DFT results

Within r2SCAN meta-GGA, Bi3Mg2Nb3O14 [R-3m] is found to have a hydrostatic bulk modulus of 159 GPa. Y2(CO3)3 (diyttrium tricarbonate) [No. 199] was studied in r2SCAN meta-GGA, where its hydrostatic bulk modulus equals 69.3 GPa. Sc4AuC2As [P-6m2] was studied in r2SCAN meta-GGA, where its hydrostatic bulk modulus equals 111 GPa. A15 triniobium germanide [No. 223] was studied in r2SCAN meta-GGA, where its hydrostatic bulk modulus equals 181 GPa. Within r2SCAN meta-GGA, Sr3Cu2FeO9 [P-3m1] is found to have a hydrostatic bulk modulus of 149 GPa. Within r2SCAN meta-GGA, cubic F10KY3 is found to have a hydrostatic bulk modulus of 94.2 GPa. O4WZn2 [No. 15] was studied in r2SCAN+U, where its hydrostatic bulk modulus equals 82.3 GPa. Within r2SCAN+U, LaO24W8 [No. 139] is found to have a hydrostatic bulk modulus of 248 GPa.